Simulation summary

[r2SCAN0] YSc4GaN6 (P4mm), +2% uniaxial strain along [001]: calculated min. direct gap = 1.952 eV
[GFN1-xTB (tight binding)] WMoS2Se2 (No. 6), (001) in-plane biaxial strain of +3% (remark: doubtful: it relaxed to a cell whose proportions differ from the given one's by over 8%): conduction-band effective mass = 0.74 mₑ